Calculated properties

r2SCAN+rVV10 run on clean tungsten (110) surface, Mo(CO)6 adsorbed on a full inhibitor layer of (dimethylamino)dimethyl(octyl)silane (bound by SiMe2(nOct)(NMe2) → SiC11H26N* + CH3*; 1.3 per nm²), less one molecule per cell,, 1.48 nm² supercell finished: shortest oxygen–tungsten distance, from the molecule to the surface = 2.32 Å, height of the precursor Mo atom above the topmost heavy atom of the undisturbed layer = 1.4 Å, adsorbate net charge from Bader analysis = -0.18 e